DFT results

At the HSE06-D3(BJ)//r2SCAN+rVV10 level, the reaction O-[C4H12NSi]* + RuCp2 → O-Ru(C5H5)* + [C4H12NSi]C5H5 (RuCp2 = bis(cyclopentadienyl)ruthenium) at a full inhibitor layer of bis(dimethylamino)dimethylsilane (bound by SiMe2(NMe2)2 + H* → SiC4H12N* + C2H7N; 2.1 per nm²) on a-SiO2 with a surface OH coverage of 4.1 per nm² (1.45 nm² cell) (remark: not checked against measurements; a higher saddle may lie on the way; from a constrained structure, not a true saddle; one patch of a glass that a learned potential made; the slab has a lower form) shows a transition-state energy (relative to the separated reactants) of 3.78 eV and an activation barrier (from the adsorbed state) of 4.56 eV.